First-principles data

HSE06 gives Ag₂Pd₃Pt in P2₁/m, no. 11 (remark: doubtful: it includes the strain energy of another functional's geometry) an enthalpy of formation of -0.1 eV/atom. r2SCAN+SOC gives the (100) surface of TaVMo in P4/nmm (7.8 Å film) a near-Fermi-level density of states (DOS, window half-width ≈ 0.2 eV) of 0.849 states/eV per atom.